At the HSE06 level, Sr₅La₆Ta₄O₂₄ in C2/c shows a calculated energy band gap of 5.09 eV.
According to r2SCAN+U, Li₂BiPuO₆ in R3̄ has a NN Li–O separation of 1.97 Å, a NN Pu–O separation of 2.01 Å and a NN Bi–O separation of 2.33 Å.
According to r2SCAN+rVV10, Ba₂Pt₃AgBi₄ in P4̄m2 has an average interband ε₂ between 800 and 2500 nm of 30.
At the r2SCAN level, Sr₂NiSn₈ in P4/mmm shows a mean atomic volume of 26.1 A^3/atom.
According to r2SCAN, ScZrPdCu in F4̄3m has a real part of the relative permittivity at 633 nm of -4.4 and an Im(ε) at 633 nm of 7.9.
According to HSE06, SrMnNiAs₂ in I4̄m2 has a calculated band gap in one spin channel of 1.13 eV.
According to r2SCAN, Sr₂Rh₂As₂N in C2/m has a σ_abs/V for a small spherical nanoparticle in water at λ = 400–700 nm of 22 μm²/μm³ and a σ_abs/V for a small spherical nanoparticle in water at λ = 700–1350 nm of 6.9 μm²/μm³.
At the r2SCAN level, Hf₄Rh₅Ir in C2/m shows a mean atomic volume of 16.4 A^3/atom.